DFT results

At the GGA-PBEsol level, the Zr2TiN3(10-10) surface (space group No. 164) (d_slab = 5.5 Å) shows an electronic density of states near the Fermi level (within about 0.2 eV) of 0.593 states/eV per atom.
At the PET-OMat-S (machine-learned potential) level, WMo2Si6 (space group No. 21) shows a modulus of rigidity (Hill average) of 131.8 GPa, a VRH Young's modulus of 325.1 GPa, a νH of 0.233, a polycrystalline longitudinal elastic wave velocity vl of 7.150 km s⁻¹, a vt (polycrystal) of 4.219 km s⁻¹ and an elastic Debye temperature θD of 583.7 K.
At the GW (G₀W₀@PBE) level, In2GaAlAs2P2 (space group No. 25) shows a calculated band gap of 1.09 eV.
At the PBE0@PBE level, the Cd2ZnSeTe2(010) surface (space group No. 44) (d_slab = 10.9 Å) shows a calculated minimum direct energy gap of 2.631 eV.
According to HSE06 hybrid DFT, ScAlN2 (space group No. 166) has a calculated band gap of 1.93 eV.
At the PBE+D3(BJ) level, LiBi7SbInTe14 (space group Pm) shows a ρ_calc of 7.548 g/cm3, a mean NN distance of 3.027 Å, an a-axis lattice constant of 7.516 Å, a lattice constant b of 4.364 Å, a c of 23.43 Å and a conventional unit cell angle β of 90.04 °.
According to rev-vdW-DF2, a freestanding sheet of InGaS2 (space group No. 160) (2L) (remark: doubtful) has an EA of 4.67 eV.
At the GGA-PBE level, the tetragonal silicon disulfide(110) surface (d_slab = 12.0 Å) shows a mean NN distance of 2.104 Å, a distance between the top and bottom atomic planes of the slab of 11.84 Å and a closest atom–atom distance of 1.951 Å.
According to GGA-PBE, the (10-10) surface of ScGaN2 (space group R-3m) (5.4 Å film) (remark: doubtful: the cells may differ in a second way, such as a distortion that only some of them made, so their differences needn't come from the stated change) has a calculated band gap of 0.86 eV.
According to GGA-PBEsol, neutral Zr_Hf (site 2 of 2) in Hf3ZrO8 (space group No. 115) (48-atom simulation cell, with respect to the elemental phases) (remark: doubtful) has a defect formation energy of 0.31 eV.
At the PET-MAD-S 1.6 (machine-learned potential) level, IrPtCu2Al8 (space group No. 89) shows a modulus of rigidity (Hill average) of 29.55 GPa, a VRH Young's modulus of 82.14 GPa, a highest zone-center phonon frequency of the computed cell of 342.1 cm^-1 and a mixing enthalpy with respect to I422 PtCuAl4 and I422 IrCuAl4 of 0.244 meV/atom.
At the SCAN level, GeSiS2O2 (space group No. 5) (remark: doubtful: it includes the strain energy of another functional's geometry) shows a mixing enthalpy with respect to I-4 GeSiO4 and I-4 GeSiS4 of 64.34 meV/atom.